Calculations on aqueous [Ti(NH3)(OH)4] (trigonal bipyramidal, singlet) with B3LYP-D4/C-PCM with no outer waters yield an O–H bond length of the H with the most positive partial charge of 0.969 Å, a ZPE of 230.5 kJ/mol and a coordination number of titanium of 5. Calculations on the triply charged cation [Mo(H2O)6]³⁺ in water (octahedral coordination, spin quartet) with B3LYP-D4/C-PCM with no outer waters yield an O–H bond length of the H with the most positive partial charge of 0.974 Å, a ZPE of 392.1 kJ/mol and a coordination number of molybdenum of 6. With B3LYP-D4/C-PCM with no outer waters, we obtain for the dication [Fe(C6H5N3)(H2O)5]²⁺ in water (octahedral, quintet, ligand bound by 1 ring N, protonated at ring N; ligand, in any protonation state: benzotriazole) an O–H bond length of the H with the most positive partial charge of 0.971 Å, a ZPE of 604.8 kJ/mol and a coordination number of iron of 6. Calculations on the aqueous species TaO(OH)5²⁻ (singlet state, octahedral geometry) with B3LYP-D4/C-PCM with no outer waters yield an O–H bond length of the H with the most positive partial charge of 0.968 Å, a ZPE of 170.6 kJ/mol and a coordination number of tantalum of 6. Calculations on aqueous [WO(OH)2(H2O)3]⁺ (distorted octahedral, doublet) with B3LYP-D4/C-PCM with no outer waters yield an O–H bond length of the H with the most positive partial charge of 0.974 Å, a ZPE of 274.0 kJ/mol and a coordination number of tungsten of 6. With B3LYP-D4/C-PCM with no outer waters, we obtain for the dication [LaCl(H2O)7]²⁺ in water (singlet, square-antiprismatic coordination) an O–H bond length of the H with the most positive partial charge of 0.970 Å, a ZPE of 432.7 kJ/mol and a coordination number of lanthanum of 8. With B3LYP-D4/C-PCM with no outer waters, we obtain for [MoO2F2(OH)]⁻(aq) (distorted trigonal bipyramidal, singlet) an O–H bond length of the H with the most positive partial charge of 0.971 Å, a ZPE of 60.0 kJ/mol and a coordination number of molybdenum of 5. Calculations on the dication [In(C9H6NO)(H2O)4]²⁺ in water (octahedral, singlet, ligand bound by 1 phenolic O and 1 ring N; ligand, in any protonation state: 8-hydroxyquinolinate) with B3LYP-D4/C-PCM with no outer waters (remark: a structure keeps a stray imaginary mode) yield an O–H bond length of the H with the most positive partial charge of 0.974 Å, a ZPE of 601.7 kJ/mol and a coordination number of indium of 6. Calculations on C4H4O5²⁻(aq) (singlet, protonated at alcohol O; ligand, in any protonation state: L-malate) with B3LYP-D4/C-PCM with no outer waters yield an O–H bond length of the H with the most positive partial charge of 0.980 Å and a ZPE of 221.4 kJ/mol. With B3LYP-D4/C-PCM with no outer waters, we obtain for the dication [Y(H2PO4)(H2O)7]²⁺ in water (square antiprismatic, singlet, ligand bound by 1 phosphoryl O, protonated at phosphoryl O ×2; ligand, in any protonation state: phosphate) an O–H bond length of the H with the most positive partial charge of 0.973 Å, a ZPE of 548.2 kJ/mol and a coordination number of yttrium of 8. With B3LYP-D4/C-PCM with no outer waters, we obtain for the triply charged cation [Ir(NH2OH)(H2O)5]³⁺ in water (octahedral, singlet, ligand bound by 1 amine N, protonated at O on N; ligand, in any protonation state: hydroxylamine) an O–H bond length of the H with the most positive partial charge of 0.976 Å, a ZPE of 460.3 kJ/mol and a coordination number of iridium of 6. With B3LYP-D4/C-PCM with no outer waters, we obtain for aqueous [Sb(SO4)(OH)(H2O)2] (seesaw, singlet, ligand bound by 1 sulfuryl O; ligand, in any protonation state: sulfate) an O–H bond length of the H with the most positive partial charge of 0.975 Å, a ZPE of 210.7 kJ/mol and a coordination number of antimony of 4. Calculations on [Hf(C2H3O2)(OH)4(H2O)]⁻(aq) (octahedral, singlet, ligand bound by 1 carboxyl O; ligand, in any protonation state: acetate) with B3LYP-D4/C-PCM with no outer waters yield an O–H bond length of the H with the most positive partial charge of 0.970 Å, a ZPE of 322.4 kJ/mol and a coordination number of hafnium of 6. Calculations on aqueous [Au(HSO4)(OH)(H2O)2]⁺ (square planar, singlet, ligand bound by 1 sulfuryl O, protonated at sulfuryl O; ligand, in any protonation state: sulfate) with B3LYP-D4/C-PCM with no outer waters yield an O–H bond length of the H with the most positive partial charge of 0.980 Å, a ZPE of 248.7 kJ/mol and a coordination number of gold of 4. Calculations on the aqueous species PtCl(OH)5²⁻ (singlet state, octahedral geometry) with B3LYP-D4/C-PCM with no outer waters yield an O–H bond length of the H with the most positive partial charge of 0.971 Å, a ZPE of 175.9 kJ/mol and a coordination number of platinum of 6. With B3LYP-D4/C-PCM with no outer waters, we obtain for aqueous [In(C3H5NO2S)(H2O)4]⁺ (distorted octahedral, singlet, ligand bound by 1 amine N and 1 thiol S; ligand, in any protonation state: L-cysteinate) an O–H bond length of the H with the most positive partial charge of 0.973 Å, a ZPE of 494.3 kJ/mol and a coordination number of indium of 6. With B3LYP-D4/C-PCM with no outer waters, we obtain for [SeO2(OH)]⁻(aq) (trigonal pyramid, spin singlet) an O–H bond length of the H with the most positive partial charge of 0.975 Å, a ZPE of 47.5 kJ/mol and a coordination number of selenium of 3. With B3LYP-D4/C-PCM with no outer waters, we obtain for the aqueous species Fe(CN)4(H2O)2²⁻ (octahedral, singlet, ligand bound by 4 C; ligand, in any protonation state: cyanide) (remark: a species may have a lower form) an O–H bond length of the H with the most positive partial charge of 0.970 Å, a ZPE of 217.1 kJ/mol and a coordination number of iron of 6. With B3LYP-D4/C-PCM with no outer waters, we obtain for aqueous [Fe(NH3)3(H2O)3]²⁺ (octahedral, quintet) an O–H bond length of the H with the most positive partial charge of 0.971 Å, a ZPE of 486.0 kJ/mol and a coordination number of iron of 6. With B3LYP-D4/C-PCM with no outer waters, we obtain for aqueous [Cu(C2H2N3)(H2O)] (linear, singlet, ligand bound by 1 ring N; ligand, in any protonation state: 1,2,3-triazole) an O–H bond length of the H with the most positive partial charge of 0.973 Å, a ZPE of 191.8 kJ/mol and a coordination number of copper of 2. With B3LYP-D4/C-PCM with no outer waters, we obtain for [AuCl(H2O)](aq) (S = 0 state in a linear coordination environment) an O–H bond length of the H with the most positive partial charge of 0.974 Å, a ZPE of 67.8 kJ/mol and a coordination number of gold of 2. Calculations on aqueous [Pt(C2H8N2)(H2O)2]²⁺ (square planar, singlet, ligand bound by 2 amine N; ligand, in any protonation state: ethylenediamine) with B3LYP-D4/C-PCM with no outer waters yield an O–H bond length of the H with the most positive partial charge of 0.975 Å, a ZPE of 443.0 kJ/mol and a coordination number of platinum of 4. Calculations on [RuOF3(OH)(H2O)](aq) (distorted octahedral, S = 0) with B3LYP-D4/C-PCM with no outer waters yield an O–H bond length of the H with the most positive partial charge of 0.973 Å, a ZPE of 130.0 kJ/mol and a coordination number of ruthenium of 6. With B3LYP-D4/C-PCM with no outer waters, we obtain for aqueous [TaOCl(OH)3(H2O)]⁻ (distorted octahedral, singlet) an O–H bond length of the H with the most positive partial charge of 0.972 Å, a ZPE of 174.8 kJ/mol and a coordination number of tantalum of 6. Calculations on [Cu(C3H4N2)(H2O)3]⁺ in aqueous solution (roughly seesaw, singlet, ligand bound by 1 ring N, protonated at ring N; ligand, in any protonation state: pyrazole) with B3LYP-D4/C-PCM with no outer waters yield an O–H bond length of the H with the most positive partial charge of 0.971 Å, a ZPE of 377.0 kJ/mol and a coordination number of copper of 4. Calculations on [Cu(H2P2O7)(H2O)5](aq) (octahedral, doublet, ligand bound by 1 phosphoryl O, protonated at phosphoryl O ×2; ligand, in any protonation state: pyrophosphate) with B3LYP-D4/C-PCM with no outer waters yield an O–H bond length of the H with the most positive partial charge of 0.972 Å, a ZPE of 463.7 kJ/mol and a coordination number of copper of 6. With B3LYP-D4/C-PCM with no outer waters, we obtain for the dication [Al(C3H6NO3)(H2O)4]²⁺ in water (octahedral, singlet, ligand bound by 1 amine N and 1 carboxyl O, protonated at alcohol O; ligand, in any protonation state: L-serinate) an O–H bond length of the H with the most positive partial charge of 0.973 Å, a ZPE of 545.9 kJ/mol and a coordination number of aluminum of 6. Calculations on [Cu(CHN4)(H2O)4]⁺ in aqueous solution (square pyramidal, doublet, ligand bound by 1 ring N; ligand, in any protonation state: tetrazolate) with B3LYP-D4/C-PCM with no outer waters yield an O–H bond length of the H with the most positive partial charge of 0.973 Å, a ZPE of 357.3 kJ/mol and a coordination number of copper of 5. Calculations on the triply charged cation [In(C2H8N2)2(H2O)2]³⁺ in water (octahedral, singlet, ligand bound by 4 amine N; ligand, in any protonation state: ethylenediamine) with B3LYP-D4/C-PCM with no outer waters yield an O–H bond length of the H with the most positive partial charge of 0.973 Å, a ZPE of 735.7 kJ/mol and a coordination number of indium of 6. Calculations on [Mg(C6H5O7)(H2O)3]⁻(aq) (octahedral, singlet, ligand bound by 1 alcohol OH and 2 carboxyl O, protonated at coordinated alcohol O; ligand, in any protonation state: citrate) with B3LYP-D4/C-PCM with no outer waters yield an O–H bond length of the H with the most positive partial charge of 0.970 Å, a ZPE of 501.3 kJ/mol and a coordination number of magnesium of 6. Calculations on [Co(C2H6O7P2)(H2O)4]⁺ in aqueous solution (octahedral, singlet, ligand bound by 2 phosphoryl O, protonated at alcohol O and phosphoryl O ×2; ligand, in any protonation state: 1-hydroxyethane-1,1-diphosphonate) with B3LYP-D4/C-PCM with no outer waters yield an O–H bond length of the H with the most positive partial charge of 0.974 Å, a ZPE of 559.9 kJ/mol and a coordination number of cobalt of 6. Calculations on the dication [Sn(C2H8N2)(H2O)2]²⁺ in water (distorted seesaw, singlet, ligand bound by 2 amine N; ligand, in any protonation state: ethylenediamine) with B3LYP-D4/C-PCM with no outer waters yield an O–H bond length of the H with the most positive partial charge of 0.972 Å, a ZPE of 429.1 kJ/mol and a coordination number of tin of 4.